Formula; Functional; Remark; Energy of formation from CH4(g) and H2(g) [eV]
cyclo-C(C)CCHCHCHCH_ads at the Mo(110) surface; optB88-vdW//rev-vdW-DF2; the same calculation in rev-vdW-DF2 missed its lab check; 6.16